HSE predicts that tetragonal MgIn2SiN4 in #121 has a calculated electronic band gap of 2.5 eV.